{"formula": "ordered GaAs0.75Sb0.25", "sg": "#38", "xc": "r2SCAN meta-GGA", "ρ_calc [g/cm3]": 5.357, "mean distance to the closest neighbouring atom [Å]": 2.477, "a [Å]": 4.099, "b [Å]": 8.192, "length of lattice vector c [Å]": 11.55, "average nearest-neighbor distance at the 4-coordinate Ga site [Å]": 2.507}
{"formula": "ZrTi2Te6", "sg": "#162", "xc": "r2SCAN+D3(BJ)", "ρ_calc [g/cm3]": 6.206, "mean distance to the closest neighbouring atom [Å]": 2.791, "a [Å]": 6.680, "length of lattice vector c [Å]": 6.596, "average nearest-neighbor distance at the 6-coordinate Zr site [Å]": 2.869}